Computed values

crystal, symmetry, system, theory, remark, result
GeSi3, P-4m2, "interstitial H, in the growth that favours it most", r2SCAN with HSE06 band edges, -, ΔHf (EF = E_VBM + Eg/2) 2.08 eV
Ti2Ge3Si, C2221, "neutral vacant Ti site, site 4b at 0 0.25 0.25, Ti-rich", r²SCAN, -, defect formation energy 3.39 eV
LiSr2(CN2)Br3, Fd-3m, -, r2SCAN with HSE06 band edges, only lower bounds, p-type pinning level above the valence band edge 2.79 eV; EC − EF at the n-type dopability limit 0.84 eV
1T-HfS2, P-3m1, "Ti substitutional on Hf, in the growth that favours it most", r2SCAN+rVV10 with HSE06 band edges, -, formation energy in the +2 charge state with the Fermi level at the valence band maximum 1.06 eV; formation energy in the 0 charge state with the Fermi level at the valence band maximum 0.25 eV; formation energy in the -1 charge state with the Fermi level at the valence band maximum 1.78 eV; formation energy in the -2 charge state with the Fermi level at the valence band maximum 4.05 eV
rock-salt MgO, -, "Cu diffusing interstitially, singly positive", RPA+ on r2SCAN's orbitals, this method missed its lab check, three-dimensional diffusion barrier 0.28 eV
Sr3NiNb2O9(01-12), P-3m1, half a plane of O termination above SrNbO, r2SCAN+U, -, surface energy σ 1.06 J/m2
Ba2ScO4, I4/mmm, "(101) surface, ending in O over Ba", r²SCAN, -, electron work function 4.49 eV
BaFeN2(0 1 0), Cmce, "Fe termination above 2 N, from the bulk band edges", r²SCAN, -, EA 3.57 eV